Relaxed structures from a DFT study of these cases:
- cleavage on the (101) plane of TiO2 (I41/amd); anatase structure
- the (101) surface of TiO2 (I41/amd); anatase structure, cut between atomic planes 1.18 Å apart, with O outermost on both sides

They can include metastable forms, forms that only their symmetry keeps from distorting, and reference structures, such as a clean host or a free molecule. Many lattices were held, and may come from another functional. Learned potentials proposed many of the starting structures, and made any amorphous part.

A slab (20 O and 10 Ti atoms), relaxed in r2SCAN with the first 6 atoms held:
30
Lattice="3.7772 0 0 1.8886 5.1501 0 0 0 28.9" pbc="T T F"
O 1.889 0.852 13.278
Ti 3.777 4.155 14.007
O 1.889 3.773 14.157
O 3.777 2.307 14.735
Ti 1.889 1.926 14.885
O 1.889 0.079 15.613
O 3.776 2.988 6.273
O 1.888 0.86 6.916
Ti 3.778 1.383 7.124
Ti 3.777 4.174 7.69
O 1.889 4.561 7.667
O 3.778 2.314 8.634
O 3.777 4.551 9.739
Ti 3.776 2.798 10.554
O 1.889 2.378 10.657
O 3.777 0.892 11.213
Ti 1.893 0.526 11.328
O 3.779 3.831 12.109
O 1.888 2.25 16.783
Ti 1.884 0.405 17.563
O 3.777 0.038 17.679
O 3.777 3.703 18.235
Ti 1.89 3.283 18.338
O 1.889 1.53 19.153
O 1.888 3.767 20.257
O 3.778 1.519 21.224
Ti 1.889 1.907 21.201
Ti 1.888 4.698 21.768
O 1.889 0.07 21.975
O 1.89 3.093 22.619
